Simulation summary

Calculations on the reactant complex of the gas-phase ligand exchange SiH(N(CH3)2)3 + BH3 → SiH2(N(CH3)2)2 + BH2N(CH3)2 (singlet state) with ωB97M-V//ωB97X-D3(BJ) (remark: not checked against measurements) yield an enthalpy at 298 K relative to the separated reactants of -125.7 kJ/mol.
With r²SCAN-D4//ωB97X-D3(BJ), we obtain for the reactant complex of the gas-phase ligand exchange Rh(Me-amd)(CO)2 + AlCl3 → RhCl(CO)2 + Al(Me-amd)Cl2 (singlet; Me-amd: N,N'-dimethylacetamidinate) (remark: not checked against measurements) an enthalpy at 298 K relative to the separated reactants of -161.2 kJ/mol.
With r²SCAN-D4//ωB97X-D3(BJ), we obtain for an intermediate of the gas-phase ligand exchange Co(acac)2 + SiCl4 → Co(acac)Cl + SiCl3OC(CH3)(CHC(CH3)(O)) (quartet, with both the old and the new bonds; acac: acetylacetonate) (remark: not checked against measurements) an enthalpy at 298 K relative to the separated reactants of 13.6 kJ/mol.
With ωB97M-V//ωB97X-D3(BJ), we obtain for the product adduct in the gas-phase ligand-exchange reaction of IrCl3 with Al(C2H5)3 to give Ir(C2H5)Cl2 and Al(C2H5)2Cl (triplet electronic state) (remark: not checked against measurements; strong spin-orbit coupling is left out) an enthalpy at 298 K relative to the separated reactants of -306.5 kJ/mol.
With PBE0-D3(BJ)//ωB97X-D3(BJ), we obtain for the reactant complex of the gas-phase abstraction MoCl4 + GeH3 → MoCl3 + GeH3Cl (quartet) (remark: not checked against measurements) an enthalpy at 298 K relative to the separated reactants of -52.4 kJ/mol.
Calculations on the product complex of the gas-phase protolysis Rh(EtCp)(chd) + HBr → Rh(chd)Br + EtCpH (singlet; EtCpH: 1-ethylcyclopentadiene, chd: 1,3-cyclohexadiene) with r²SCAN-D4//ωB97X-D3(BJ) (remark: not checked against measurements) yield an enthalpy at 298 K relative to the separated reactants of -50.1 kJ/mol.
Calculations on an intermediate of the gas-phase ligand exchange Ru(MeCp)2 + Al(CH3)3 → Ru(MeCp)(CH3) + Al(MeCp)(CH3)2 (singlet state, old and new bonds both present) with PBE0-D3(BJ)//ωB97X-D3(BJ) (remark: not checked against measurements) yield an enthalpy at 298 K relative to the separated reactants of 117.0 kJ/mol.
With r²SCAN-D4//ωB97X-D3(BJ), we obtain for the product complex of the gas-phase protolysis Pt(CH3)3Cp + HBr → Pt(CH3)3Br + CpH (singlet state) (remark: not checked against measurements) an enthalpy at 298 K relative to the separated reactants of -55.1 kJ/mol.